First-principles data

WAu5 (P2/m)
functional: r2SCAN
mean distance from W to its 12 nearest neighbours: 2.879 Å

MnWPt10 (C2/m, no. 12)
functional: r2SCAN
remark: not the ground state
mean distance from W to its 12 nearest neighbours: 2.748 Å
mean distance from Mn to its 12 nearest neighbours: 2.765 Å

MoWIrNi (Fmmm, no. 69)
functional: r2SCAN
mean distance from W to its 12 nearest neighbours: 2.706 Å